Calculated properties

compound & case & theory & remark & result \\
\hline
glassy Zn2SiO4 & reaction Si-O + H2 → Si-H + H-O of one molecule with one Si-O bond, one scissile bond (1.62 Å, chosen for a low TS), attacked Si center bound to 4 O, leaving-group O to 1 Si and 2 Zn at 120° and 141° to the scissile bond & PBE0-D3(BJ) on r2SCAN+rVV10 geometries & not checked against measurements; a learned potential made the glass; the search is unsure in glasses with a metal & encounter complex energy relative to the infinitely separated molecule and glass 0.38 eV \\
non-crystalline In2O3 & H atom (of a hydroxyl; nearest O at 1.004 and 1.67 Å; its O has In at 2.22 Å (which has 6 O), In at 2.24 Å (4 O), In at 2.46 Å (6 O)) at interstitial H (charge -1; as a hydroxyl; nearest metals In at 2.5 Å, In at 2.6 Å, In at 2.7 Å, In at 2.8 Å and In at 2.9 Å) & HSE06 on r2SCAN geometries & such values missed their lab check, which had only other elements; a learned potential made the glass; it may ionize in a larger cell; metals trap two of the electrons, and in HSE06 such forms are almost never as stable as charge +1; includes a lasting rearrangement of the glass & NQCC C_Q for ²H 0.186 MHz; η (EFG) 0.05 \\